Computed values

When LiMgHBr2 in P2/m, monoclinic is calculated with MACE-MPA-0 (machine-learned potential) (remark: without LO-TO splitting), the highest optical phonon frequency at Γ is 1386 cm-1. We ran r2SCAN on Co3NiSi8 in C2/m, monoclinic (-0.5% [010] uniaxial strain) and found that its electronic DOS in a window of about ±0.4 eV centered on the Fermi energy is 0.261 states/eV per atom, its E_strain is 0.224 meV per atom and its tension-positive uniaxial stress is -1.130 GPa. We ran PBEsol on YNbO4 in P21/c, monoclinic (-1.2% (001) biaxial strain) and found that its E_strain is 3.551 meV per atom and its half-trace of the in-plane stress tensor (compression negative) is -3.438 GPa. When cubic Ni4N (+0.5% (110) biaxial strain) is calculated with PBEsol, the ρ is 8.273 g/cc, the nearest-neighbor distance averaged over all atoms is 1.989 Å, the minimum distance from Ni to its nearest neighbors is 1.838 Å, the longest Ni–X distance (X = first-shell neighbor) is 2.613 Å and the εzz (z normal to the (110) plane) is -0.572 %. We ran LAK on LuGaAl2O6 in R3, rhombohedral (+2.4% (10-10) biaxial strain) (remark: doubtful) and found that its hole eff. mass (directional harmonic avg.) is 2.721 mₑ. We ran PBEsol on ordered Sn0.5GeSi1.5N4 in Pm, monoclinic (under 5 GPa pressure) and found that its static dielectric constant κ is 10.8. When In3PSb2 in P3m1, trigonal is calculated with PBE, the stiffness matrix element C33 is 80.94 GPa and the stiffness matrix element C44 is 19.20 GPa. When LaSiGeTaO8 in I-4m2, tetragonal (+0.75% (100) biaxial strain) is calculated with PBE (remark: doubtful), the effective mass of electrons is 2.28 mₑ. When Ta2W3 in Fmmm, orthorhombic (-2% [100] uniaxial strain) is calculated with PET-OMat-S (machine-learned potential), the E_strain is 6.017 meV per atom and the tension-positive uniaxial stress is -5.742 GPa. When Ga4Al3NAs6 in R3m, rhombohedral (under 1.5 GPa pressure) is calculated with CHGNet 0.3.0+D3(BJ) (machine-learned potential), the volume is 20.4 A^3/atom. When ordered Ti0.5Zr0.5O2 in P-4m2, tetragonal is calculated with optB86b-vdW, the volume is 10.6 A^3/atom. We ran TPSS on ReAg in Cmmm, orthorhombic and found that its volume is 15.8 A^3/atom.